ωB97X-D3(BJ) gives gaseous GeMe3(acac) (name: (acetylacetonato)trimethylgermane) a smallest carbon–germanium–oxygen angle of 74 degrees, a maximum bond angle θ(C-Ge-O) of 171 degrees and an O-Ge-O bond angle of 74 degrees. GGA-PBEsol predicts that the (3 -1 1) free surface of ruthenium monoaluminide (RuAl) (#221) (unreconstructed, vicinal to Al-ended (100), third lowest-energy edge termination in PBEsol at midway chemical potentials, whose least coordinated atom is Al with 7 neighbours, with 1 fewer Al atom per period than the crystal and its terraces would have) (remark: not checked against measurements) has a surface energy γ (chemical potentials midway between the pure elements' limits) of 2.55 J/m^2. rev-vdW-DF2 gives atomic O adsorbed on Co(0001) a total net Bader charge summed over the adsorbate atoms of -0.93 e, an adsorption-induced work function shift Δφ for a surface area of 0.85 nm² per adsorbate of 0.12 eV and an upper end of the adsorbate's harmonic vibrational spectrum of 482 cm⁻¹. HISS gives hydrogen interstitial (H_i) in amorphous In-Zn oxide with In:Zn = 2:1 (structure 2, 168 atoms per cell, E_F = E_C, μ = ½E(H2)) (remark: a learned potential made the glass; not checked against measurements) a lowest defect formation energy over all sites, charge state +1 of -1.45 eV and an energy of formation at the most favourable site (charge -1, only the hydride included at -1) of 0.44 eV. DD-RSH-CAM gives indium incorporated on the calcium sublattice in calcium difluoride (CaF2) (#225) (remark: a lower state may be missing; a further charge may be stable; this method missed its lab check) a minimum stable charge state of -5 e. transition-state theory on optB88-vdW//r2SCAN+rVV10 gives H2 adsorbed on a full inhibitor layer of butanal (bound by butanal + H* → C4H9O*; 3.0 per nm²) on hydroxylated m-ZrO2(-111) slab carrying 4.5 bridging OH per nm² (supercell area of 1.33 nm²) (remark: r2SCAN+rVV10 missed its lab check on layers' densities and losses; the reference surface relaxed to a lower form) a log10 k_des (k_des in s⁻¹) for desorption of the intact molecule at 150 °C of 12.9, a log10 k_des (k_des in s⁻¹) for desorption of the intact molecule at 250 °C of 13.0, a log10 k_des (k_des in s⁻¹) for desorption of the intact molecule at 350 °C of 13.1 and a log10 k_des (k_des in s⁻¹) for desorption of the intact molecule at 450 °C of 13.1. r²SCAN gives wurtzite Al0.75Sc0.25N with 12.5% La on the cation sublattice (relaxed lattice parameters and positions (zero stress), one Al30Sc12La6N48 SQS, no configurational averaging) (remark: the same calculation in r2SCAN+rVV10 missed its lab check) a squared thickness-mode coupling factor k_t² of 13.1 %. harmonic transition-state theory on r2SCAN+rVV10//rev-vdW-DF2 gives the reaction Mo(PF)* → Mo* + PF* on Mo(110) (remark: the same calculation in rev-vdW-DF2 missed its lab check on barriers) a log10(k_f/s⁻¹) at 200 °C of 3.8, a log10(k_f/s⁻¹) at 300 °C of 5.3, a log10(k_f/s⁻¹) at 400 °C of 6.4 and a log10 of the reverse reaction rate per site in s⁻¹ at unit coverages and 300 °C of 5.2. HSE predicts that monoclinic Al:HfO2 (space group P21/c) with 6.25% Al on the cation sublattice, 1.56% compensating vacancies on the O sublattice and sequential dopant filling of adjacent cation layers perpendicular to the polar phase's c axis (σ = 0, Hf30Al2O63 supercell) has a one third of the trace of the static dielectric tensor at fixed strain of 16.9, a smallest principal component of the clamped static dielectric tensor of 14.6, a median principal value of the static relative permittivity tensor, constant strain of 17.1 and a highest principal static relative permittivity at constant strain of 18.8. harmonic transition-state theory on rev-vdW-DF2 predicts that the reaction CH3NH* → CH3N* + H* on Al-terminated θ-CuAl2(001) (remark: this method missed its lab check on barriers) has a log10(k_f/s⁻¹) at 200 °C of 3.3, a log10(k_f/s⁻¹) at 300 °C of 5.2, a log10(k_f/s⁻¹) at 400 °C of 6.4 and a log10 of the reverse reaction rate per site in s⁻¹ at unit coverages and 300 °C of 2.0. RPBE at r2SCAN's lattice gives silicon incorporated on the nitrogen sublattice in alpha-gallium(III) nitride (charge -1, C3v symmetry, local vibrational mode: the highest of 2, 2-fold degenerate, in a phonon gap) (remark: its lab check passed, but had no case like this) a ν_harm of 513 cm⁻¹. r2SCAN+rVV10 predicts that one CO2 molecule in BPSG with an atomic ratio B:P:Si = 3:2:14 (modeled as Si28B6P4O75) (at rest in the lowest-energy site of one cell, centered 2.95 Å from the nearest atom of the pristine glass, shortest contact C–O 2.94 Å) (remark: the glass is a bond-switching model) has a 7th highest harmonic eigenfrequency of the guest with the glass immobilised of 90 cm⁻¹, a 8th highest harmonic eigenfrequency of the guest with the glass immobilised of 70 cm⁻¹ and a 9th highest harmonic eigenfrequency of the guest with the glass immobilised of 60 cm⁻¹. CCSD(T)//ωB97X-D3(BJ) gives the gas-phase dissociative ionization e⁻ + MoHCl → MoCl⁺ + H + 2 e⁻ (remark: not checked against measurements) a minimum energy thermochemically required for the reaction at 0 K of 10.59 eV. r2SCAN + transition-state theory with a kT/h prefactor gives a Si dangling bond (backed by two Si and one Ge, a model of the Pb1 centre) near the interface of SiO2 on Si0.75Ge0.25(001) strained to Si (1.0 Å into the Si0.75Ge0.25 from interface 1, total charge 0, reaction: Si-H → bare Si + H in a nearby bond) (remark: one path at one site in one model; the same calculation in HSE06 missed its lab check) a log10 of the ZPE-corrected forward rate constant in s⁻¹ at 125 °C of -19.1, a log10 of the ZPE-corrected forward rate constant in s⁻¹ at 400 °C of -5.8, a log10(k_rev/s⁻¹) with zero-point energy correction at 125 °C of 5.8 and a log10(k_rev/s⁻¹) with zero-point energy correction at 400 °C of 9.0. r²SCAN gives monoclinic (P21/c) HfO2 with Gd on 12.5% of the cation sites and compensating vacancies on 3.12% of the O sites (clamped to the polar phase's (001) plane at +2% biaxial strain, in its own lowest orientation, one quasi-random Hf28Gd4O62 cell) (remark: not checked against measurements) a pseudocubic short-axis length of 5.174 Å, an intermediate pseudo-cubic cell parameter of 5.179 Å and a longest cell edge in the pseudocubic setting of 5.379 Å. HSE06 on r2SCAN+rVV10 geometries predicts that a free-standing (010) film of 6 cation layers cut from monoclinic (P21/c) HfO2 (with 3 H2O taken up on each face per 26 Å² cell) (remark: this method missed its lab check; some molecules are loosely bound and turn easily; sensitive to the arrangement of H; the k-mesh can miss a band edge) has an ionisation potential from the bulk valence band maximum averaged over the two faces of 6.46 eV. GGA-PBEsol predicts that B at the Ir Σ3 (112)[1-10] symmetric tilt GB (fcc) (solute concentration at the boundary of 1 atom/0.72 nm²) (remark: the same calculation in r2SCAN missed its lab check) has a segregation energy from interstitial solution in bulk iridium to the energetically most favourable site (negative if bound) of -1.73 eV. r2SCAN+rVV10 with spin–orbit coupling gives O atom adsorbed on the surface of a freestanding 1T-SnS2 monolayer (remark: the same atoms are lower as another defect; one charge is never the lowest in HSE06 (negative U); such values missed their lab check) a (2+/+) level relative to the valence band maximum of -0.06 eV, a (2+/+) level's depth below the conduction band minimum of 2.02 eV, a vacuum-referenced (+2/+1) charge transition level of -7.17 eV, a (+/0) level relative to the valence band maximum of 0.02 eV, a (+/0) level's depth below the conduction band minimum of 1.94 eV and a vacuum-referenced (+1/0) charge transition level of -7.09 eV. ωB97X-D3(BJ) gives gaseous Mn(CO)3⁺ (quintet, cation of: tricarbonylmanganese) a stockholder (Hirshfeld) charge on Mn of 0.43 e, a minimum Hirshfeld charge on a single CO ligand of 0.16 e, a most positive carbonyl ligand charge (Hirshfeld) of 0.21 e, a Hirshfeld spin population ρ_spin(Mn) of 3.90, a lowest Hirshfeld spin population among the carbonyl ligands of 0.00 and a highest spin population of a single coordinated CO from Hirshfeld analysis of 0.05. r2SCAN-D4//ωB97X-D3(BJ) predicts that gaseous WCl4(OH) (name: tetrachloro(hydroxo)tungsten) (remark: not checked against measurements) has a vertical ionisation energy (VIE) of 8.32 eV, an adiabatic ionization energy of 8.11 eV, an EA_v of 2.59 eV, an adiabatic EA of 2.88 eV and a VDE of the anion of 3.13 eV. GGA-PBEsol predicts that CaPtP (#26) (after r2SCAN structural relaxation, unit cell with a < c < b) (remark: it has a gap, or nearly one, in some functional, so may be no metal) has a ballistic conductance per unit area across the (111) plane of 0.0560 ×10¹⁵ S/m². B2GP-PLYP-D3(BJ)//ωB97X-D3(BJ) predicts that the dissociative (e,2e) reaction of gas-phase RuH2Cl2 leading to atomic Cl and rearranged RuH2Cl⁺ (remark: not checked against measurements; a ground state's spin is unsure) has a minimum energy thermochemically required for the reaction at 0 K of 11.94 eV. ωB97M-V//ωB97X-D3(BJ) gives gaseous CoI(CO)3 (name: tricarbonyliodocobalt) (remark: a ground state's spin is unsure; spin-contaminated) an energy change on structural relaxation of the cation after vertical ionization of -0.37 eV. HSE06-D3(BJ)//r2SCAN+rVV10 predicts that the etch step (*Si)GeH3 + *Si-H → *Si + *Si + GeH4(g) (GeH4 leaving, with a neighbour's H; once the site has reacted with 2 H2) on H/Si0.5Ge0.5(100)-(2×1) at a coverage of one H on each dimer atom (Ge site, reactant r(Ge-H) = 1.53, 1.53, 1.54 Å and r(Ge-Si) = 2.39 Å, rupture of the 2.39 Å bond, A_cell = 1.22 nm²) (remark: r2SCAN+rVV10 missed its lab check on barriers; one random arrangement of the alloy) has an E_a of 2.12 eV. r²SCAN gives a Si dangling bond (backed by three Si, a model of the Pb1 centre) with added F near the interface of SiO2 on (001)-oriented Si (structure model 3) (1.1 Å deep in Si, measured from interface 1) (remark: one site in one model; the site was built around H, so may be tight; a lower structure may be missing; not checked against measurements) a reaction energy ΔE for passivation with a reservoir of F2 molecules (Fermi level in the middle of the silicon band gap, negative when exothermic) of -4.65 eV and a passivation energy with HF, releasing 1/2 H2 (negative if exothermic, Fermi level at Si midgap) of -1.83 eV. r2SCAN+rVV10 predicts that the reaction SiH2* → SiH* + H* (decomposition of an adsorbed fragment; the group's H moves to a surface Si atom that is two bonds from its site) bridging the two atoms of one dimer (Si and Si) on otherwise clean Si(001)-2×1, strained by +1.5% in its plane (2.44 nm² cell) has a ZPE contribution to the activation energy of -0.10 eV. r²SCAN predicts that an O atom (bonded to 2 Ga and 1 Zn; 3.64 Å from the defect) at interstitial H (charge +1; as a hydroxyl; nearest metals Ga at 2.4 Å, Ga at 2.4 Å, Zn at 2.4 Å, Ga at 2.7 Å and Zn at 2.8 Å) in amorphous InGaZnO_x (In/Ga/Zn molar ratio 1/2/1) (remark: not checked against measurements; a learned potential made the glass; without the cell's charged background, about 0.2 eV higher per unit of positive charge; with the core hole its sign may differ) has an initial-state O 1s core-level binding energy shift relative to the O average in the defect-free film of 0.30 eV and an initial-state contribution to the O 1s binding energy shift, referenced to the same atom with no defect present of 0.05 eV. r2SCAN+rVV10 gives antipolar orthorhombic (Pbca) ZrO2 doped with 6.25 cat.% Dy, charge-compensated by oxygen vacancies on 1.56% of the O sites (relaxed lattice parameters and positions (zero stress), one Zr30Dy2O63 SQS, no configurational averaging) a cell volume divided by the number of cation sites of 34.04 Å³. GGA-PBEsol predicts that polar orthorhombic (Pca21) HfO2 with Al on 3.12% of the cation sites and F on 1.56% of the anion sites (0 GPa, one Hf31AlO63F quasirandom supercell, spatially uniform +P to −P switching, tetragonal pathway) (remark: the same calculation in r2SCAN+rVV10 missed its lab check; the tetragonal structure is distorted; real films switch at far lower fields) has a homogeneous-switching coercive field from the path's steepest slope, forward of 19.5 MV/cm and an ideal coercive field from the steepest point of the switching energy profile, backward of 18.9 MV/cm. ωB97M-V/SMD//B3LYP-D4 with 12 explicit outer waters gives the reaction [Cu(H2O)4]⁺ + CH3S⁻ ⇌ [Cu(CH3S)(H2O)2] + 2 H2O in aqueous solution (ligand, in any protonation state: methanethiolate) (remark: this method missed its lab check; the method's mean absolute error on like measurements is 1.8 log units; a structure keeps a stray imaginary mode) a log₁₀ K_bind (25 °C) of 10.8 and a standard reaction free energy ΔG° at 25 °C of -61.8 kJ/mol. r²SCAN gives a Zn atom (bonded to 4 O; 3.91 Å from the defect) at an O vacancy (charge 0; the missing O was bonded to 1 In and 3 Zn; nearest metals Zn at 1.5 Å, Zn at 1.6 Å, In at 2.0 Å, Zn at 3.1 Å and Ga at 3.6 Å) in amorphous InGaZnO_x (In/Ga/Zn molar ratio 2/1/2) (remark: not checked against measurements; a learned potential made the glass; with the core hole its sign may differ) an initial-state Zn 1s core-level binding energy shift relative to the Zn average in the defect-free film of 0.22 eV and an initial-state contribution to the Zn 1s binding energy shift, referenced to the same atom with no defect present of -0.27 eV. B3LYP-D4/C-PCM gives the third intermediate in the aqueous oxidation of the Ge-Te bond of GeH2(OH)-TeGeH3 (a cluster model of GeTe) by H2O2 (3 further explicit waters, etchant at 1 mol/L, multistep oxidation; at this point: with the bond whole after the oxidant has split) an interatomic distance r(Ge-Te) for the bond to the departing group of 2.712 Å.